First-principles data

1. TaTi$_{2}$Se$_{6}$, Se-site P (next to 3 Ti) in a sheet, with 8.33% phosphorus: DFT (r2SCAN) density of electronic states g(E) within roughly 0.4 eV on either side of the Fermi level 0.357 states/eV per atom
2. HfZr$_{5}$N$_{6}$ (C2/m, No. 12): DFT (r2SCAN) density of electronic states g(E) within roughly 0.4 eV on either side of the Fermi level 0.308 states/eV per atom
3. Si2CGe (P3m1): DFT (PBEsol) density of electronic states g(E) within roughly 0.4 eV on either side of the Fermi level 0.219 states/eV per atom
4. Hf$_{2}$TiIrSi$_{4}$ (Pm, No. 6), Hf-site Zr (site 1 of 2), with 25% zirconium: LDA (VWN) density of electronic states g(E) within roughly 0.4 eV on either side of the Fermi level 0.486 states/eV per atom